Computed values

MACE-MPA-0 (machine-learned potential) gives Ti3Fe4 (space group I4/mmm) a bulk elastic modulus of 139 GPa. PET-OMat-S (machine-learned potential) predicts that EuPtAl2 (space group Cmcm) has a bulk elastic modulus of 69 GPa. PBEsol predicts that MgTaRu2 (space group P4/mmm) has a bulk elastic modulus of 185 GPa. HSE06 gives CO2 phase V a bulk elastic modulus of 161 GPa. As measured, CO2 (I-42d) has a bulk modulus of 114 GPa (V (partially collapsed β-cristobalite), EOS fit to data up to 120 GPa, XRD equation of state). r2SCAN predicts that B3AlSb4 (space group Amm2) has a bulk elastic modulus of 83 GPa. r2SCAN predicts that InGa3Al3Sb7 (space group R3m) has a bulk elastic modulus of 53 GPa. PET-OMat-S (machine-learned potential) predicts that Zr8Ir5RhNi2 (space group Cm) has a bulk elastic modulus of 160 GPa. MACE-MPA-0 (machine-learned potential) gives ZrTaTi6 (space group Amm2) a bulk elastic modulus of 134 GPa. PBEsol gives PtNiAl2 (space group Fm-3m) a bulk elastic modulus of 188 GPa. MACE-MPA-0 (machine-learned potential) gives CrFe2Ru (space group I4/mmm) a bulk elastic modulus of 146 GPa. PBEsol gives ZrMnPd6 (space group P4/mmm) a bulk elastic modulus of 186 GPa. SevenNet-0 (machine-learned potential) gives Ta2Ag9Ni (space group P4/mmm) (remark: doubtful: it relaxed to a cell whose proportions differ from the given one's by over 8%) a bulk elastic modulus of 107 GPa.